Calculated properties

Task: estimate the HSE06 hybrid DFT result for monoclinic ordered Ga₀.₃₇₅Al₀.₆₂₅P₀.₁₂₅As₀.₈₇₅ in #6 (+1.6% uniaxial strain along [001]).
Answer: unit-cell parameter a 6.893 angstrom, lattice parameter b 3.991 angstrom, cell length c 13.46 angstrom, crystallographic density Dx 4.102 g/cc, mean distance to the closest neighbouring atom 2.441 angstrom and minimum distance from P to its nearest neighbors 2.397 angstrom